Calculated properties

Compound & Case & Theory & Minimum B-Rh distance [Å] & net Bader charge of the B solute atom [e] & Additional expansion perpendicular to the boundary plane vs. the clean boundary [Å] \\
\hline
B at the Σ3(112)[1-10] symmetric tilt GB in fcc Rh & interstitial solute, areal density 5.65 nm⁻² & DFT (r2SCAN) & 2.09 & 0.22 & 0.23 \\